First-principles data

| compound | symmetry | system | theory | remark | result |
|---|---|---|---|---|---|
| amorphous InGaZnO4 of low density (5.24 g/cm³) | - | O atom (bonded to 2 In and 1 Zn; 3.59 Å from the defect) at an O vacancy holding one H (charge +1; as H on metal; the missing O was bonded to 2 Ga and 1 Zn; nearest metals Ga at 1.8 Å, Ga at 2.1 Å, Zn at 2.7 Å, In at 3.6 Å and In at 3.9 Å) | r2SCAN | not checked against measurements; a learned potential made the glass; without the cell's charged background, about 0.2 eV higher per unit of positive charge; with the core hole its sign may differ | initial-state chemical shift of the O 1s binding energy from its mean in the defect-free film -0.08 eV; O 1s binding energy shift in the initial-state approximation, relative to the same atom without the defect 0.54 eV |
| reaction MoO(PhEt)* → Mo(PhEt)* + O* on Mo(321) | - | PhEt: ethylbenzene | harmonic transition-state theory on rev-vdW-DF2 | this method missed its lab check on barriers | log10 of the forward rate constant in s⁻¹ at 200 °C 2.3; log10 of the forward rate constant in s⁻¹ at 300 °C 4.1; log10 of the forward rate constant in s⁻¹ at 400 °C 5.4; log10 of the reverse rate constant in s⁻¹ at 300 °C, per site at unit coverages 4.9 |
| amorphous SiO2 with 4.1 OH per nm² | - | reaction Si(OH)(OtBu)3 → C12H27O4Si* + H* (by O-H scission, opening one of the surface's Si-O bonds; Si(OH)(OtBu)3 = tris(tert-butoxy)(hydroxy)silane), 1.45 nm² cell, gas at 10 Pa | transition-state theory on optB88-vdW//r²SCAN+rVV10 | r2SCAN+rVV10 missed its lab check on sticking probabilities; one patch of a glass that a learned potential made; the product can fall back, so it assumes a further step that takes 1 s; the slab has a lower form | common logarithm of the net per-site reaction rate in s⁻¹ at 150 °C, competition from other reactions ignored -2.2; common logarithm of the net per-site reaction rate in s⁻¹ at 250 °C, competition from other reactions ignored -1.2; common logarithm of the net per-site reaction rate in s⁻¹ at 350 °C, competition from other reactions ignored -2.4; common logarithm of the net per-site reaction rate in s⁻¹ at 450 °C, competition from other reactions ignored -4.3 |
| wurtzite CoO(0001) with 5.7 bridging OH per nm² (a model of cobalt's native oxide) | - | inhibitor layer of 3-hexyne (bound by hexyne + H* → C6H11*), 1.40 nm² cell | HSE06-D3(BJ)//r²SCAN+rVV10 | r2SCAN+rVV10 missed its lab check on layers' densities and losses; this layer may not form | reaction energy per molecule for raising the grafting density from 0 to 0.7 nm⁻² -2.00 eV; reaction energy per molecule for raising the grafting density from 0.7 to 1.4 nm⁻² -2.06 eV; reaction energy per molecule for raising the grafting density from 1.4 to 2.1 nm⁻² -1.83 eV; reaction energy per molecule for raising the grafting density from 2.1 to 2.8 nm⁻² -1.71 eV; reaction energy per molecule for raising the grafting density from 2.8 to 3.6 nm⁻² -1.04 eV |
| rutile-structured TiO2 with Ti-site Hf substitution (1 in 8 f.u.) | - | (001) film at -2% biaxial strain, space group C2/m, the ideal rutile cell's axes a ≤ b, single domain at 0 K and fixed strain | LDA | the same calculation in r2SCAN+rVV10 missed its lab check; undoped rutile TiO2 comes out much too soft | ⟨ε_s⟩ 202; through-thickness static relative permittivity 232; ε_a(0) 186; static κ along the b axis 186; ε_c(0) 232 |
| pair of neutral Mg and Tl atoms in vacuum | - | lowest electronic state found, relative to the separate atoms | scalar-relativistic Hartree-Fock | not checked against measurements; lacks spin-orbit coupling, which matters here | pair potential V(r) at r = 1.5 Å 17.97 eV; pair potential V(r) at r = 1.6 Å 12.75 eV; pair potential V(r) at r = 1.8 Å 6.647 eV; pair potential V(r) at r = 2 Å 3.636 eV; pair potential V(r) at r = 2.2 Å 1.890 eV; pair potential V(r) at r = 2.4 Å 0.897 eV |
| H-terminated Si(100)-(2×1) (one H per dimer atom) | - | band of the Si-B stretch of B bonded to two Cl and Si (mixed with the symmetric B-Cl stretch of Cl bonded to B; one mode per cell) at the reacting site after the step Si-H* + BCl3 → Si-BCl2* + HCl, 1.2 nm² cell | r²SCAN+rVV10 | the product may have lower forms | avg. bond length (stretching bonds) 2.003 Å; longitudinal Cartesian force constant between the bonded atoms 11.3 eV/Å²; fraction of the band's vibrational character from the assigned motion 43 % |
| a-HfO2 with OH coverage of 6.7 nm⁻² | - | Mo atom (bonded to 2 O and 2 Cl, and to 2 O of the surface) of intact adsorbed MoO2Cl2, coverage 0.84 per nm² | r²SCAN+rVV10 | one small patch, and a learned potential made the glass | height relative to the topmost heavy atom of the surface before adsorption 0.0 Å |
| loss of one H atom from adsorbed CH3 to the Ru(10-15) surface, leaving CH2* and H* | - | - | harmonic transition-state theory on optB88-vdW//rev-vdW-DF2 | the same calculation in rev-vdW-DF2 missed its lab check on barriers | log10 of the forward rate constant in s⁻¹ at 200 °C 7.4; log10 of the forward rate constant in s⁻¹ at 300 °C 8.3; log10 of the forward rate constant in s⁻¹ at 400 °C 9.0; log10 of the reverse rate constant in s⁻¹ at 300 °C, per site at unit coverages 7.5 |
| gaseous Ir(OH) | - | name: hydroxoiridium | B2GP-PLYP-D3(BJ)//ωB97X-D3(BJ) | not checked against measurements; not a one-electron transition, so may not be a spectrum's first strong band | ionization energy without geometry relaxation 8.77 eV |
| reaction Ir(Me-amd)(CO)2(g) → Ir(s) + CH3CHNCH3(g) + HCN(g) + 2 CO(g) + 1/2 H2(g) | - | Me-amd: N,N'-dimethylacetamidinate | r²SCAN+rVV10//rev-vdW-DF2 | this method missed its lab check, putting depositions too far uphill | reaction energy (electronic) 3.29 eV; reaction free energy at 200 °C with each gas at 1 bar 0.57 eV; reaction free energy at 300 °C with each gas at 1 bar 0.08 eV; reaction free energy at 400 °C with each gas at 1 bar -0.41 eV |
| RhSi | Pnma | Cu on Rh's site | r²SCAN + defect scattering theory | not checked against measurements; only the initial slope, as a whole at.% may add far less | isotropic average of the dilute-limit defect resistivity per at.% 89.1 μΩ cm per at.%; a-axis residual resistivity per atomic percent in the dilute limit 187 μΩ cm per at.%; b-axis residual resistivity per atomic percent in the dilute limit 28.6 μΩ cm per at.%; residual resistivity increase per at.% of defects along [001], dilute limit 52.0 μΩ cm per at.% |
| gaseous borazine | - | - | binary-encounter-Bethe (BEB) theory on Hartree-Fock orbitals with an ωB97M-V threshold | not checked against measurements | ionization rate constant K_iz for Maxwellian electrons at T_e = 2 eV 2.2e-16 m³/s; ionization rate constant K_iz for Maxwellian electrons at T_e = 3 eV 2e-15 m³/s; ionization rate constant K_iz for Maxwellian electrons at T_e = 5 eV 1.4e-14 m³/s; ionization rate constant K_iz for Maxwellian electrons at T_e = 10 eV 7.7e-14 m³/s |
| dissociation step SiI3N(CH3)2(a) → N(CH3)2(a) + SiI3(a) on the Si-terminated C49-TiSi2(021) slab (bulk cell with a < c < b) | - | - | r²SCAN+rVV10//rev-vdW-DF2 | not checked against measurements; the surface itself rearranges; an adsorbate has partly split | energy of reaction with all species adsorbed separately -1.17 eV |
| perovskite SrTiO3 with 7 Ba for Sr in 8 formula units | - | one quasi-random cell, stress-free, space group R3m, pseudocubic axes a ≤ b ≤ c | r²SCAN+rVV10 | not checked against measurements; the cell is polar, so this may be a frozen ferroelectric's response; omits the quantum motion that keeps real SrTiO3 non-polar; includes local shifts around the defects | ionic polarisation (point-charge model, formal valences) 22.3 μC/cm2 |
| dissociation of adsorbed Al(C2H5)3 into adsorbed Al(C2H5)2 and C2H5 on Al-terminated Al3Ti(110) with 6.4 preadsorbed I atoms per nm² | - | 1.4 nm² cell | RPBE//rev-vdW-DF2 | the barrier may be too high, as the path starts above the reactants' lowest state; the reactant is unbound in this method, so this means little | forward barrier E_a,fwd, referenced to the adsorbed reactant 3.43 eV |
| SiHF3* → SiF3* + H* on Si/Ti-terminated Ti5Si3(0001) | - | - | RPBE//rev-vdW-DF2 | the program warned about an electronic state; its magnetic state may differ from rev-vdW-DF2's; the barrier may be too low, as DFT didn't follow the whole path; it probably has a faster way to split | forward barrier E_a,fwd, referenced to the adsorbed reactant 0.29 eV |
| an isolated pair of neutral Ni and Ru atoms | - | lowest electronic state found, head-on collision, by centre-of-mass energy | scalar-relativistic MP2 | not checked against measurements | r_min at 1000 eV 0.604 Å; r_min at 3000 eV 0.4295 Å |
| Ru(chd)(CO)2 adsorbed on Ru/Si-terminated CsCl-type RuSi(110) | - | chd: 1,3-cyclohexadiene | rev-vdW-DF2 | - | shortest Ru–Si bond length between adsorbate and surface 2.40 Å; minimum Ru-Ru bond length between adsorbate and surface 2.81 Å; shortest C–Ru bond length between adsorbate and surface 2.10 Å; max. Ru-C bond length (adsorbate) 2.26 Å; r_max(C–C), adsorbate-internal bonds 1.53 Å; C-O bond length of the adsorbed species 1.18 Å |
| polar Pca2₁ phase of HfO2 with 6.25 cat.% Nb and N on 3.12% of anion sites | - | stress-free, one quasi-random Hf30Nb2O62N2 cell | r²SCAN+rVV10 | not checked against measurements | average high-frequency dielectric constant ε_∞ 4.95 |
| fluorinated wurtzite ZnO(10-10) with 11.9 F/nm² | - | reaction Zn* + 2 F* + CH4(g) → Zn vacancy + ZnF(CH3)(g) + HF(g) at a top Zn atom (originally bonded to 4 F and 1 O), 1.34 nm² cell | rev-vdW-DF2//r²SCAN+rVV10 | r2SCAN+rVV10 missed its lab check on which materials etch; the surface is metastable, as it has a lower form | overall reaction energy per removed atom 2.76 eV |
| gaseous CuClBr⁺ | - | singlet, rearranged, cation of: bromochlorocopper | ωB97X-D3(BJ) | - | d(Cu–Cl) 2.236 Å; d(Cu–Br) 3.235 Å; ∠Br–Cu–Cl 42 degrees |
| gaseous MgI2 | - | name: magnesium diiodide | ωB97M-V//ωB97X-D3(BJ) | - | ionization energy without geometry relaxation 9.72 eV |
| gas-phase reaction Al(CH3)2Cl → Al(CH2)Cl + CH4 | - | - | transition-state theory on r²SCAN-D4//PBE0-D3(BJ) with Lindemann falloff | the same calculation in ωB97M-V missed its lab check on main-group rates | log10 of the rate coefficient in s⁻¹ at 300 °C with N2 as bath gas at 100 Pa -16.5 |
| amorphous multicomponent oxide with In, Ga and Zn cations in a mole ratio of 1:2:1 | - | Zn atom (bonded to 4 O; 3.49 Å from the defect) at an O vacancy holding two H (charge 0; as two H on metals; the missing O was bonded to 1 In, 2 Ga and 1 Zn; nearest metals Ga at 1.8 Å, Ga at 2.1 Å, In at 2.1 Å, Zn at 2.6 Å and Zn at 3.6 Å) | LAK on r²SCAN geometries | such values missed their lab check; a learned potential made the glass | electric quadrupole interaction constant C_Q(⁶⁷Zn) -22.1 MHz |
| amorphous Ga2O3 | - | Ga atom (bonded to 4 O; 3.61 Å from the defect) at an O vacancy holding one H (charge -1; as H on metal; the missing O was bonded to 3 Ga; nearest metals Ga at 1.8 Å, Ga at 1.9 Å, Ga at 2.4 Å, Ga at 3.3 Å and Ga at 3.6 Å) | r2SCAN | such values missed their lab check; a learned potential made the glass; metals trap two of the electrons, and in HSE06 such forms are almost never as stable as charge +1 | ⁷¹Ga quadrupole coupling C_Q (eQV_zz/h) -21.5 MHz; asymmetry η_Q of the quadrupole coupling tensor 0.87 |
| Lu-doped wurtzite Ga0.75Sc0.25N with Lu on 12.5% of cation sites | - | stress-free, one quasi-random Ga30Sc12Lu6N48 cell, uniform polarization reversal through the layered hexagonal structure | HSE06 on r²SCAN+rVV10 geometries | - | calculated energy band gap (at the transition state) 2.58 eV |
| orthorhombic antipolar HfO2 (space group No. 61, Pbca) containing cerium on 6.25% of its cation sites | - | clamped to the polar phase's (111) plane at 0% biaxial strain, in its own lowest orientation, one quasi-random Hf30Ce2O64 cell | r²SCAN+rVV10 | not checked against measurements | minimum pseudocubic lattice parameter 5.034 Å; b_pc (a_pc ≤ b_pc ≤ c_pc) 5.072 Å; largest of the three pseudocubic cell lengths 5.240 Å |
| dissociative electron attachment to gas-phase BOCl yielding BCl⁻ + O | - | - | ωB97M-V//ωB97X-D3(BJ) | not checked against measurements | thermodynamic energy threshold E_thr at 0 K 8.31 eV |
| clean TiN(100) surface | - | reaction [CH3S]* + Ru(tmm)(CO)3 → [CH3S]Ru(tmm)(CO)2* + CO (Ru(tmm)(CO)3 = tricarbonyl(trimethylenemethane)ruthenium) at a full inhibitor layer of methanethiol (bound by MeSH → CH3S* + ½ H2; 6.2 per nm²), 1.78 nm² cell, gas at 10 Pa | transition-state theory on r²SCAN+rVV10 | not checked against measurements; an unconfirmed saddle; its electronic state is in doubt; with estimated vibrations | common logarithm of the net per-site reaction rate in s⁻¹ at 150 °C, competition from other reactions ignored -19.9; common logarithm of the net per-site reaction rate in s⁻¹ at 250 °C, competition from other reactions ignored -16.6; common logarithm of the net per-site reaction rate in s⁻¹ at 350 °C, competition from other reactions ignored -14.3 |
| CaRh3B2 | P6/mmm | r2SCAN structure | HSE06 + Boltzmann transport with a constant mean free path | the same calculation in r2SCAN missed its lab check; a component's sign depends on the scattering that is assumed | 295 K ordinary Hall coeff. (low field, B along a, − for electrons, + for holes) 2.66 ×10⁻¹⁰ m³/C; 295 K low-field ordinary Hall coefficient (B along c, electrons negative, holes positive) 3.10 ×10⁻¹⁰ m³/C; direction-averaged ordinary low-field Hall coefficient R_H at 295 K (negative for electrons) 2.81 ×10⁻¹⁰ m³/C |
| amorphous Ti37Al27C36 with one added Ta atom | - | relaxed from the largest voids, mean over sites | r2SCAN | a learned potential made the glass | local moment on the Ta atom at its resting site 0.0 μ_B; relaxed NN distance around Ta 2.13 Å |